Simulation summary

| crystal | symmetry | case | method | remark | result | experimental value |
|---|---|---|---|---|---|---|
| monoclinic O<sub>2</sub>Te | P2<sub>1</sub>/c | - | r²SCAN+D4 | - | magnetization M 0.00 μ_B/atom | - |
| delta-YH2 | Fm-3m | - | DFT (r2SCAN) | - | magnetization M 0.00 μ_B/atom | - |
| Ba2ZnPdO4 | C2/c | - | G0W0 with the Bethe-Salpeter equation (from r²SCAN) | - | theoretical optical band gap (G0W0-BSE) 1.69 eV; lowest direct exciton energy (G0W0+BSE) 1.77 eV; lowest singlet exciton binding energy based on G0W0 quasiparticle energies 1.00 eV | - |
| ReFeSi | Ama2 | - | DFT (r2SCAN) | not an altermagnet | current spin polarization along the optimal direction 0.00 %; max. AM spin splitting 0.00 eV; mean altermagnetic band splitting 0.000 eV | - |
| tetragonal ordered Sn<sub>0.5</sub>Si<sub>0.5</sub>O<sub>2</sub> | I4<sub>1</sub>/amd | - | r²SCAN+rVV10 | - | mass per unit volume 5.55 g/cm^3; E<sub>compound</sub> − E<sub>competing</sub> phases 129 meV per atom; cohesive energy 5.65 eV per atom | - |
| monoclinic F<sub>6</sub>GaRh | C2/m | - | DFT (r2SCAN) | - | mass per unit volume 4.34 g/cm^3; E<sub>compound</sub> − E<sub>competing</sub> phases 29 meV per atom; cohesive energy 4.02 eV per atom | - |
| YTa3N6 | Cmcm | - | DFT (r2SCAN) | - | magnetization M 0.00 μ_B/atom | - |
| cubic Pd<sub>2</sub>TiZn | Fm-3m | double counting: fixed, bands: pbesol, kelvin: 600 | PBEsol+DMFT at 600 K with a fixed double counting | - | minimum of the magnetic-ion character at the VBM and at the CBM (DMFT, 0 if gapless or if the gap is set by a wide band) 0.00 % | - |
| rhombohedral N<sub>5</sub>ScW<sub>2</sub> | R32 | - | DFT (r2SCAN) | - | magnetization M 0.00 μ_B/atom | - |
| hexagonal Co<sub>3</sub>Ni | P6<sub>3</sub>/mmc | (30-31) face | DFT (r2SCAN) | - | surface energy σ 2.60 J/m2 | - |
| cubic ReW | Fd-3m | - | DFT (r2SCAN) | - | formation enthalpy 0.11 eV per atom | - |
| orthorhombic O<sub>3</sub>V<sub>2</sub> | Ibca | - | r²SCAN+U | - | mass per unit volume 4.78 g/cm^3 | O3V2 (R-3c): density 4.87 g/cm³ (293 K) |
| orthorhombic CsMn<sub>4</sub>S<sub>3</sub>Sb | Cmcm | - | hybrid DFT (HSE06) | - | theoretical bandgap energy 2.48 eV | - |
| monoclinic Cd<sub>2</sub>Cs<sub>3</sub>S<sub>6</sub>V | C2/c | - | DFT (r2SCAN) | - | formation enthalpy -1.15 eV per atom | - |
| V2O5 | C2/c | - | hybrid DFT (HSE06) | - | theoretical bandgap energy 2.98 eV | V2O5 (Pmmn): band gap 2.2 eV |
| orthorhombic BaFe<sub>2</sub>O<sub>4</sub> | Cmc2<sub>1</sub> | - | hybrid DFT (HSE06) | - | theoretical bandgap energy 4.69 eV | - |
| Ti5W3In2 | Cmmm | - | DFT (r2SCAN) | - | mass per unit volume 9.90 g/cm^3; E<sub>compound</sub> − E<sub>competing</sub> phases 33 meV per atom; cohesive energy 5.37 eV per atom; D(E<sub>F</sub>) 0.65 per eV per atom | - |
| orthorhombic BaPtS<sub>3</sub> | Pnma | - | DFT (r2SCAN) | - | mean atomic volume 22.6 Å³/atom | - |
| triclinic Mo<sub>2</sub>NaO<sub>15</sub>P<sub>3</sub>RhTl | P-1 | - | r²SCAN+U | - | bulk elastic modulus 124 GPa | - |
| trigonal CoGaS<sub>5</sub>Ta | P-3m1 | - | r²SCAN+rVV10 | - | formation enthalpy -0.83 eV per atom | - |
| trigonal Fe<sub>2</sub>PdSn | P3m1 | - | DFT (r2SCAN) | the magnetic order is undecided | magnetization M 0.00 μ_B/atom | - |
| orthorhombic Cu<sub>5</sub>Zr<sub>3</sub> | Cmce | spin polarisation off | DFT (r2SCAN) | - | mass per unit volume 7.68 g/cm^3; cohesive energy 4.65 eV per atom; D(E<sub>F</sub>) 0.843 per eV per atom | - |
| orthorhombic N<sub>4</sub>Ti<sub>3</sub> | Cmcm | - | DFT (r2SCAN) | - | theoretical bandgap energy 0.00 eV | N4Ti3 (phase not stated): optical gap 0.93 eV |
| monoclinic Ag<sub>2</sub>Mg<sub>2</sub>O<sub>5</sub>Si | P2<sub>1</sub>/m | - | DFT (r2SCAN) | - | mass per unit volume 4.44 g/cm^3; E<sub>compound</sub> − E<sub>competing</sub> phases 81 meV per atom; cohesive energy 4.92 eV per atom | - |